NiSi (nickel monosilicide) (Pmmn), top-surface normal (001), J ∥ [100], single crystal, p = 0, b > a setting
functional: r2SCAN + a Boltzmann size-effect model
remark: not checked against measurements; its bulk resistivity comes from a calculation that missed its lab check
resistivity of a 5 nm wide square wire at 295 K: 35.6 μΩ·cm
resistivity of a 10 nm wide square wire at 295 K: 23.8 μΩ·cm
resistivity of a 20 nm wide square wire at 295 K: 17.5 μΩ·cm

Mo3B2 (P4/mbm), (111) single crystal, transport along [10-1], fully diffuse surface scattering (p = 0)
functional: r2SCAN + a Boltzmann size-effect model
remark: not checked against measurements; its bulk resistivity comes from a calculation that missed its lab check
resistivity of a 5 nm wide square wire at 295 K: 37.1 μΩ·cm
resistivity of a 10 nm wide square wire at 295 K: 28.7 μΩ·cm
resistivity of a 20 nm wide square wire at 295 K: 24.5 μΩ·cm

SrAg2Si2 (I4/mmm), (111) top surface, current in that plane and perpendicular to [1-10], single crystal with fully diffuse surfaces
functional: r2SCAN + a Boltzmann size-effect model
remark: not checked against measurements; its bulk resistivity comes from a calculation that missed its lab check
resistivity of a 5 nm wide square wire at 295 K: 30.9 μΩ·cm
resistivity of a 10 nm wide square wire at 295 K: 19.3 μΩ·cm
resistivity of a 20 nm wide square wire at 295 K: 13.4 μΩ·cm

hexagonal close-packed magnesium, J ⟂ [-12-10] within the (10-10) surface plane, single crystal, Fuchs-Sondheimer-type diffuse surfaces with p = 0
functional: r2SCAN + a Boltzmann size-effect model
remark: not checked against measurements
resistivity of a 5 nm wide square wire at 295 K: 19.2 μΩ·cm
resistivity of a 10 nm wide square wire at 295 K: 11.4 μΩ·cm
resistivity of a 20 nm wide square wire at 295 K: 7.46 μΩ·cm

ScNi (Pm-3m), (111) single crystal, transport along [10-1], fully diffuse surface scattering (p = 0)
functional: r2SCAN + a Boltzmann size-effect model
remark: not checked against measurements; its bulk resistivity comes from a calculation that missed its lab check
resistivity of a 5 nm wide square wire at 295 K: 23.7 μΩ·cm
resistivity of a 10 nm wide square wire at 295 K: 15.8 μΩ·cm
resistivity of a 20 nm wide square wire at 295 K: 11.8 μΩ·cm

CaNiN (calcium nickel nitride) (P42/mmc), J ⟂ [010] within the (101) surface plane, single crystal, Fuchs-Sondheimer-type diffuse surfaces with p = 0
functional: r2SCAN + a Boltzmann size-effect model
remark: not checked against measurements; its bulk resistivity comes from a calculation that missed its lab check
resistivity of a 5 nm wide square wire at 295 K: 1010 μΩ·cm
resistivity of a 10 nm wide square wire at 295 K: 539 μΩ·cm
resistivity of a 20 nm wide square wire at 295 K: 306 μΩ·cm

Ga (gallium) (Cmcm), J ⟂ [1-10] within the (111) surface plane, single crystal, Fuchs-Sondheimer-type diffuse surfaces with p = 0
functional: r2SCAN + a Boltzmann size-effect model
remark: not checked against measurements; the lattice has imaginary phonons at 295 K in one or more functionals
resistivity of a 5 nm wide square wire at 295 K: 23.7 μΩ·cm
resistivity of a 10 nm wide square wire at 295 K: 16.3 μΩ·cm
resistivity of a 20 nm wide square wire at 295 K: 12.6 μΩ·cm

Au3Cd (Pm-3m), averaged over orientations, single crystal with fully diffuse surfaces
functional: PBEsol + a Boltzmann size-effect model
remark: not checked against measurements; its bulk resistivity comes from a calculation that missed its lab check
resistivity of a 5 nm wide square wire at 295 K: 23.0 μΩ·cm
resistivity of a 10 nm wide square wire at 295 K: 14.3 μΩ·cm
resistivity of a 20 nm wide square wire at 295 K: 9.83 μΩ·cm
resistivity of a 50 nm wide square wire at 295 K: 7.19 μΩ·cm

LaOs2Si2 (I4/mmm), (001) single crystal, transport along [100], fully diffuse surface scattering (p = 0)
functional: r2SCAN + a Boltzmann size-effect model
remark: not checked against measurements; its bulk resistivity comes from a calculation that missed its lab check
resistivity of a 5 nm wide square wire at 295 K: 79.6 μΩ·cm
resistivity of a 10 nm wide square wire at 295 K: 52.6 μΩ·cm
resistivity of a 20 nm wide square wire at 295 K: 38.9 μΩ·cm

η2-CuAl (C2/m), (101) top surface, current along [010], single crystal with fully diffuse surfaces
functional: r2SCAN + a Boltzmann size-effect model
remark: not checked against measurements; its bulk resistivity comes from a calculation that missed its lab check
resistivity of a 5 nm wide square wire at 295 K: 25.5 μΩ·cm
resistivity of a 10 nm wide square wire at 295 K: 14.7 μΩ·cm
resistivity of a 20 nm wide square wire at 295 K: 9.21 μΩ·cm

AlB2-type tantalum diboride (P6/mmm), (10-10) single crystal, transport along [-12-10], fully diffuse surface scattering (p = 0)
functional: r2SCAN + a Boltzmann size-effect model
remark: not checked against measurements; its bulk resistivity comes from a calculation that missed its lab check
resistivity of a 5 nm wide square wire at 295 K: 22.9 μΩ·cm
resistivity of a 10 nm wide square wire at 295 K: 17.2 μΩ·cm
resistivity of a 20 nm wide square wire at 295 K: 14.4 μΩ·cm

Al5Mo (R-3c), (10-10) single crystal, transport along [-12-10], fully diffuse surface scattering (p = 0)
functional: r2SCAN + a Boltzmann size-effect model
remark: not checked against measurements; its bulk resistivity comes from a calculation that missed its lab check
resistivity of a 5 nm wide square wire at 295 K: 69.2 μΩ·cm
resistivity of a 10 nm wide square wire at 295 K: 44.8 μΩ·cm
resistivity of a 20 nm wide square wire at 295 K: 32.3 μΩ·cm

WC-type tantalum nitride, single-crystalline, specularity parameter p = 0, average over crystal orientations
functional: RPBE + a Boltzmann size-effect model
remark: not checked against measurements; its bulk resistivity comes from a calculation that missed its lab check
resistivity of a 5 nm wide square wire at 295 K: 474 μΩ·cm
resistivity of a 10 nm wide square wire at 295 K: 261 μΩ·cm
resistivity of a 20 nm wide square wire at 295 K: 152 μΩ·cm
resistivity of a 50 nm wide square wire at 295 K: 83.2 μΩ·cm

Al3Ir (P63/mmc), (10-10) single crystal, transport along [-12-10], fully diffuse surface scattering (p = 0)
functional: r2SCAN + a Boltzmann size-effect model
remark: not checked against measurements; its bulk resistivity comes from a calculation that missed its lab check; the lattice has imaginary phonons at 295 K in one or more functionals
resistivity of a 5 nm wide square wire at 295 K: 113 μΩ·cm
resistivity of a 10 nm wide square wire at 295 K: 70.5 μΩ·cm
resistivity of a 20 nm wide square wire at 295 K: 47.3 μΩ·cm

211 MAX phase Nb2AlC, J ⟂ [-12-10] within the (10-11) surface plane, single crystal, Fuchs-Sondheimer-type diffuse surfaces with p = 0
functional: r2SCAN + a Boltzmann size-effect model
remark: not checked against measurements; its bulk resistivity comes from a calculation that missed its lab check
resistivity of a 5 nm wide square wire at 295 K: 151 μΩ·cm
resistivity of a 10 nm wide square wire at 295 K: 104 μΩ·cm
resistivity of a 20 nm wide square wire at 295 K: 80.2 μΩ·cm

Ca2MgPd2 (Immm), single-crystalline, specularity parameter p = 0, average over crystal orientations
functional: RPBE + a Boltzmann size-effect model
remark: not checked against measurements; its bulk resistivity comes from a calculation that missed its lab check
resistivity of a 5 nm wide square wire at 295 K: 37.3 μΩ·cm
resistivity of a 10 nm wide square wire at 295 K: 22.1 μΩ·cm
resistivity of a 20 nm wide square wire at 295 K: 14.3 μΩ·cm
resistivity of a 50 nm wide square wire at 295 K: 9.58 μΩ·cm